When Ga2NAs in P-4m2 is calculated with DFT-PBE, the Hill shear modulus is 45.01 GPa, the E_Hill is 116.3 GPa, the stiffness matrix element C11 is 138.5 GPa, the stiffness matrix element C12 is 72.71 GPa, the stiffness matrix element C13 is 70.87 GPa and the stiffness matrix element C33 is 132.6 GPa.